crystal & case & theory & remark & core-level Zr 3d5/2 binding energy (from the vacuum level of the adsorbate-free surface, calibrated to one measured line) [eV] \\
\hline
(1̄11)-oriented monoclinic ZrO₂ after surface hydroxylation (4.5 × 10¹⁴ OH/cm² in bridging sites) & surface Zr atom (bonded to 6 O, and to O of the adsorbate; 1.6 Å below the adsorbate-free surface's top heavy atom) beside intact adsorbed MeCHO, θ = 0.75 nm⁻² & PBEsol ΔSCF on r²SCAN+rVV10 geometries & its lab check passed, but had no case like this; its calibration, in a metal, may not carry over; a bond of the surface opens; less sure for a transition metal in a compound & 185.74 \\